First-principles data

At the r²SCAN with spin–orbit coupling level, C$_{10}$H$_{17}$ON (#1) shows a valence spin splitting of 0.00 meV and a conduction spin splitting of 3 meV. At the r²SCAN+rVV10 level, Tl$_2$PbPaCl$_8$ (#47) shows an energy above hull of 62 meV/atom, a cohesive energy of 3.78 eV/atom, a density of 5.35 g/cm³ and a formation energy with spin-orbit coupling of -1.627 eV/atom. According to r2SCAN, Pt$_6$Ga$_2$B (#225) has an absorption of a small sphere in water (400 to 700 nm) of 11 μm²/μm³ and an absorption of a small sphere in water (700 to 1350 nm) of 2.0 μm²/μm³. At the r²SCAN+rVV10 level, BiAsS$_3$ (#62) shows a nearest neighbours (As–S) of 2.27 Å and a nearest neighbours (Bi–S) of 2.80 Å. According to r2SCAN, Ra$_2$La$_2$MgTi$_3$O$_{12}$ (#166) has an energy above hull of 30 meV/atom, a cohesive energy of 6.43 eV/atom, a density of 7.11 g/cm³ and a formation energy with spin-orbit coupling of -3.398 eV/atom. According to r2SCAN, CsTcH2F8 (P-1) has a volume of 15 Å³/atom. At the r2SCAN level, Sr$_2$Cu$_2$Al$_3$ (#12) shows a states at the Fermi level per eV per atom of its element (Sr 4d) of 0.50, a states at the Fermi level per eV per atom of its element (Cu 3d) of 0.085 and a states at the Fermi level per eV per atom of its element (Al 3p) of 0.36. At the r2SCAN level, BaAg$_2$Si$_2$ (#129) shows a states at the Fermi level of 0.43 per eV per atom. According to r²SCAN+rVV10, MgBi2 (Cmcm) has a mean Bader basin volume (Mg) of 7.7 Å³ and a mean Bader basin volume (Bi) of 40.0 Å³. At the r²SCAN+rVV10 level, Cs2TcBrCl5 (I4mm) shows an electrons per atom (filled shells, Cs 5p) of 6.0, a band centre from the valence band top (filled shells, Cs 5p) of -6.24 eV, an electrons per atom (filled shells, Tc 4d) of 5.1, a band centre from the valence band top (filled shells, Tc 4d) of -2.65 eV, an electrons per atom (filled shells, Br 4p) of 5.4 and a band centre from the valence band top (filled shells, Br 4p) of -1.32 eV. At the r²SCAN+rVV10 shifted to the HSE06 gap level, C$_{10}$H$_8$O$_4$ (#15) shows a refractive index at long wavelengths of 1.71, an electronic permittivity of 2.91, a refractive index at 589 nm of 1.73, a birefringence at long wavelengths of 0.151, a birefringence at 589 nm of 0.168 and a Abbe number of 48. According to r2SCAN, SiSe$_2$ (#36) has a r2SCAN gap without the coupling of 1.32 eV. Measurements on SiSe2 (phase not stated) find a band gap of 2.4 eV.